- bare W(110) vs. methylated amorphous SiO<sub>2</sub> standing in for SiOCH, σ(Si-CH<sub>3</sub>) = 2.8 nm⁻², σ(OH) = 1.4 nm⁻², initial uptake of tetrakis(dimethylamido)hafnium after the inhibitor 3-hexyne (100 Pa; a full layer wherever it stays), precursor partial pressure 10 Pa: transition-state theory on optB88-vdW//r2SCAN+rVV10 (no better than guessing on published processes) (remark: r2SCAN+rVV10 missed its lab check on sticking probabilities; first steps on ideal surfaces, not a film's selectivity; one patch of a glass that a learned potential made; the slab may have a lower form; this approach missed its lab check on selectivity; uptake on SiOCH may be too high; uptake on W(110) is rough) log10[uptake rate on W(110) / uptake rate on SiOCH] at 150 °C -20.1, log10[uptake rate on W(110) / uptake rate on SiOCH] at 250 °C -18.3, log10[uptake rate on W(110) / uptake rate on SiOCH] at 350 °C -17.1